First-principles data

According to r²SCAN+rVV10, W(NtBu)2(NMe2)2 adsorbed on W(110), with half a layer of O in threefold hollows (2×1) (molecularly adsorbed at 0.59 per nm²) has a d_min(W_ads-O_surf) of 2.25 Å, a d_min(N_ads-W_surf) of 2.35 Å, a maximum adsorption-induced W–N bond length change of 0.201 Å and a maximum adsorption-induced C–N bond length change of 0.039 Å.